At the transition-state theory on r2SCAN+rVV10 level, a single Ru adatom at a close-packed step on the Ir(100) surface (remark: this method missed its lab check on barriers; functionals disagree on its spin; the prefactor is assumed, and may be tenfold off) shows a rate per path of descending the step by exchange (25 °C) of 1.5e-10 s⁻¹, a rate per path of descending the step by exchange (100 °C) of 4.6e-06 s⁻¹, a rate per path of descending the step by exchange (250 °C) of 0.60 s⁻¹ and a rate per path of descending the step by exchange (400 °C) of 410 s⁻¹. According to ωB97M-V without VV10//ωB97X-D3(BJ), gaseous SiHEt (name: ethylhydridosilicon) has a dipole moment of 1.59 D. At the ωB97M(2)//PBE0-D3(BJ) level, the gas-phase reaction HfCl3(NSi2H6) → HfCl3 + NSi2H6 (NSi2H6: disilylamido) (remark: not checked against measurements) shows a bond dissociation enthalpy at 298 K of 489.5 kJ/mol. At the RPBE//r2SCAN+rVV10 level, the etch step (*O)SiF3 + NH3(g) → *OH + SiF3(NH2)(g) (NH3 breaking the last Si-O back bond; once the site has reacted with 1 HF) on α-quartz SiO2(0001) with a silanol number of 9.7 OH/nm² (all geminal) (1.44 nm² supercell) (remark: r2SCAN+rVV10 missed its lab check on barriers; a better way to the gas may need less; a higher saddle may lie on the way) shows an overall barrier (largest rise from any state to a later one, desorption included) of 1.41 eV. At the r²SCAN level, an interstitial Ga atom in amorphous hydrogenated silicon nitride, a-SiN:H, containing 20 at.% H (q = +2, average of the lowest-energy sites of the cells) (remark: the glass is a bond-switching model; charge or spin leaves the guest in some cells; the guest binds to a flaw of the glass in some cells) shows a Bader charge of Ga of 1.12 e and a net spin moment of 1 μB. According to r²SCAN, a Sb dopant on a Si site (Sb(Si)) in sinoite (disilicon dinitride oxide) (charge -1, atom: N with 2 Si at 1.68 to 1.70 Å and 1 Sb at 2.07 Å, 2.1 Å from the defect) has a Bader charge of N (ground state) of -2.11 e and a change in the Bader charge of N (from the perfect crystal) of 0.20 e. According to transition-state theory on rev-vdW-DF2//r2SCAN+rVV10, bis(ethylcyclopentadienyl)ruthenium adsorbed on a full inhibitor layer of ethanol (bound by EtOH → C2H5O* + ½ H2; 6.7 per nm²) on bare W(110) slab (1.48 nm² supercell, gas pressure 10 Pa) (remark: not checked against measurements; with estimated vibrations) has a log10 of the equilibrium fractional coverage by the intact molecule, ignoring reactions (250 °C) of -9.7. According to RPBE//rev-vdW-DF2, the reaction Mo(CH2CHCH2)(Cp)* → Mo(Cp)* + CH2CHCH2* on Mo(111) (remark: this method puts whole depositions too far uphill) has a reaction energy (each species adsorbed separately) of -0.94 eV. According to TASK, H_i point defect near the interface of a-HfO2 on a-Al2O3 (site in a-HfO2 at 4.5 Å from interface no. 2, bound to 1 O in the +1 state and to 2 Hf in the -1 state) (remark: one site in one model; shallow levels aren't counted) has a stable charge with the Fermi level at the VBM of amorphous HfO2 of 1 e and a stable charge with the Fermi level at the CBM of amorphous HfO2 of -1 e. According to r2SCAN+rVV10, the reaction N-AlMeCl* + NH2 → N-AlCl(CH2)* + NH3 (hydrogen abstraction by a radical; following N-H* + AlMe2Cl → N-AlMeCl* + CH4; the grafted Al is bonded to one N and one NH2 of the surface) on AlN(10-10), with one NH2 on each top Al and one H on each top N (0.93 nm² cell) (remark: charges from the smooth valence density) has a Bader charge of the reacting C atom at the transition state of -0.74 e, a Bader charge of the reacting H atom at the transition state of 0.22 e and a Bader charge of the reacting N atom at the transition state of -0.99 e. At the ωB97M-V//ωB97X-D3(BJ) level, the gas-phase dissociation RuCp(SiH3)(CO)2 → RuCp(CO)2 + SiH3 (remark: not checked against measurements) shows a bond dissociation energy at 0 K of 3.15 eV. According to r2SCAN-D4/SMD//B3LYP-D4 with no outer waters and a literature proton hydration energy, the aqueous equilibrium [HfCl(OH)3(H2O)2] + Cl⁻ + H⁺ ⇌ [HfCl2(OH)2(H2O)2] + H2O (remark: not checked against measurements, and ωB97M-V/SMD's mean absolute error on binding constants is 8.1 log units) has a log10 of the equilibrium constant at 25 °C of 8.1. According to HSE06 on r2SCAN geometries, an H atom (neighbours Ga at 1.64 Å (which has 4 O), Zn at 2.02 Å (3 O); nearest O at 2.68 and 2.77 Å) at an O vacancy holding one H (charge 0; as H on metal; the missing O was bonded to 2 Ga and 1 Zn; nearest metals Ga at 1.7 Å, Zn at 2.0 Å, Ga at 2.8 Å, Ga at 3.3 Å and Ga at 3.3 Å) in amorphous In-Ga-Zn oxide (In:Ga:Zn = 1:3:2) (remark: not checked against measurements; a learned potential made the glass; it may ionize in a larger cell; this form is never the stable one in HSE06) has an isotropic ¹H hyperfine coupling of 5.5 MHz, a principal ¹H hyperfine value (smallest in size) of 4.5 MHz, a principal ¹H hyperfine value (middle in size) of 4.7 MHz and a principal ¹H hyperfine value (largest in size) of 7.2 MHz. According to r2SCAN+SOC, NbNiB (niobium nickel boride) in Cmcm (r2SCAN-relaxed structure, c < a < b) has a ballistic conductance per area (across the (111) plane) of 0.517 ×10¹⁵ S/m². According to r2SCAN+rVV10, a freestanding HfO2 membrane with (101) faces and 8 cation layers, derived from the polar oIII polymorph (Pca2_1) (polar axis along c, under +3% biaxial strain, 1 OH⁻ adsorbed on the positive surface and 1 H⁺ on the negative surface per 39 Å² cell) (remark: the same calculation in HSE06 missed its lab check; sensitive to the arrangement of H; the k-mesh can miss a band edge) has an ionisation energy (from the bulk band edge, polarization's positive face) of 7.62 eV and an ionisation energy (from the bulk band edge, polarization's negative face) of 5.86 eV. At the rev-vdW-DF2//r2SCAN+rVV10 level, the reaction C4H9S* + H2 → BuSH + H* at a full inhibitor layer of butanethiol (bound by BuSH + OH* → C4H9S* + H2O; 5.6 per nm²) on Cu2O(100) with 5.6 bridging OH per nm² (a model of copper's native oxide) (1.43 nm² cell) (remark: r2SCAN+rVV10 missed its lab check on layers' densities and losses; a higher saddle may lie on the way) shows a transition-state energy (relative to the separated reactants) of 1.73 eV and a largest barrier from a minimum on the path itself of 1.23 eV. According to LAK + Boltzmann transport with a constant mean free path, ZrPt in Cmcm (r2SCAN structure, axes a < c < b) (remark: the same calculation in r2SCAN missed its lab check; the lattice has imaginary phonons at 295 K in one or more functionals) has an apparent carrier density from the size of the mean Hall coefficient at 295 K of 2.20 ×10²² cm⁻³ and a Hall mobility at 295 K per nm of mean free path of 1.55 cm²/(V s). At the LAK on r2SCAN geometries level, SnO2:Sb (P42/mnm, 2.08% of Sn sites, [Sb] = 5.7×10²⁰ cm⁻³) (periodically repeated neutral dopants, lattice constants fixed at the undoped r2SCAN values, no SOC) (remark: the same calculation in HSE06 missed its lab check) shows a theoretical change in the band gap on doping (between the host-like band edges) of -0.080 eV. According to HSE06 ΔSCF on r2SCAN geometries, a S dopant on an O site (S(O)) in corundum (aluminum oxide) (charge 0, atom: O with 4 Al at 1.83 to 2.09 Å, 2.7 Å from the defect) (remark: such values missed their lab check) has a core-level O 1s binding-energy shift (relative to the perfect crystal) of -0.34 eV. At the LDA level, Pca2_1 HfO2:(La,Al) with 3.12% La and 3.12% Al on the cation sublattice and 1.56% charge-compensating V_O on the O sublattice (zero pressure, one Hf30LaAlO63 SQS) shows a mean static permittivity (at fixed strain) of 21.5, a static permittivity along the long axis a (at fixed strain) of 19.7, a static permittivity along b (at fixed strain) of 22.6 and a static permittivity along the polar axis c (at fixed strain) of 22.1. At the r²SCAN level, polar orthorhombic (Pca21) ZrO2 with Ti on 6.25% of the cation sites ((001) thin film, in-plane biaxial strain +2%, one Zr30Ti2O64 quasirandom supercell, homogeneous ferroelectric switching along the Pbcm path in which O²⁻ penetrates the cation planes) (remark: not checked against measurements) shows a switching barrier of 164.3 meV per formula unit, an energy of the reversed state relative to the start, with the dopants left in place of 0.2 meV per formula unit and a spontaneous polarization (half the charge switched along c) of 78.0 μC/cm². At the binary-encounter-Bethe (BEB) theory on Hartree-Fock orbitals with an ωB97M-V threshold level, gaseous SiHBrI2 (name: bromodiiodosilane) (remark: not checked against measurements) shows an electron-impact ionization rate coefficient (Maxwellian electrons, kT = 2 eV) of 6.5e-16 m³/s, an electron-impact ionization rate coefficient (Maxwellian electrons, kT = 3 eV) of 5.2e-15 m³/s, an electron-impact ionization rate coefficient (Maxwellian electrons, kT = 5 eV) of 3.1e-14 m³/s and an electron-impact ionization rate coefficient (Maxwellian electrons, kT = 10 eV) of 1.4e-13 m³/s. According to r2SCAN+rVV10, the Ruddlesden–Popper (RP) compound Sr3Zr2O7 (stress-free, space group Cmc21) (remark: not checked against measurements) has an effective coordination number of Zr of 6, a largest displacement of Zr from its ideal site of 0.07 Å and a largest displacement of O from its ideal site of 0.46 Å. According to TASK, 6R-calcium disilicide (remark: not checked against measurements) has a ballistic conductance per area (across the (0001) plane) of 0.0846 ×10¹⁵ S/m², a ballistic conductance per area (across the (10-10) plane) of 0.160 ×10¹⁵ S/m², a ballistic conductance per area (across the (11-20) plane) of 0.159 ×10¹⁵ S/m², a ballistic conductance per area (across the (10-11) plane) of 0.161 ×10¹⁵ S/m² and a ballistic conductance per area (mean over all planes) of 0.144 ×10¹⁵ S/m².